Simulation summary

compound; space group; functional; remark; highest zone-center phonon [cm⁻¹]
Ga2BNP2; Cm; HSE06; without LO-TO splitting; 915